First-principles data

## N_O in amorphous Ga-Zn oxide (Ga:Zn = 2:1), mean over 6 sites with 3 Ga around the replaced O
HSE06 hybrid DFT results
remark: a learned potential made the glass; not checked against measurements, and a related check on crystals missed
reaction energy Er for occupying the vacant O site from ½N2 (charge state going from 0 to -1, electron chemical potential at the CBM, negative if downhill): -1.13 eV
reaction energy Er for occupying the vacant O site from ½N2 (charge state going from +2 to -1, electron chemical potential at the CBM, negative if downhill): -2.12 eV

## Cl_O in amorphous In-Zn oxide (In:Zn = 1:2), at an O site originally bonded to Zn at 1.96 Å, Zn at 2.03 Å, In at 2.06 Å, In at 2.46 Å
r2SCAN meta-GGA results
remark: a learned potential made the glass; not checked against measurements; one site in one model; includes a lasting rearrangement of the glass
reaction energy Er for occupying the vacant O site from ½Cl2 (charge state going from 0 to +1, electron chemical potential at the CBM, negative if downhill): -2.01 eV